Calculations on half-Heusler PdScSb with DFT-PBEsol yield a lattice parameter a of 6.292 angstrom, a density of 7.285 g/cc, an average distance from each atom to its closest neighbor of 2.724 angstrom and an average distance between Pd and its 8 nearest neighbours of 2.724 angstrom.

With DFT-PBE, we obtain for ordered Hf0.5Ti0.5Si2 in F222 a lattice parameter a of 4.935 angstrom, a lattice parameter b of 8.451 angstrom, a lattice parameter c of 8.773 angstrom, a density of 6.148 g/cc, an average distance from each atom to its closest neighbor of 2.597 angstrom and a minimum atomic pair distance r_min of 2.579 angstrom.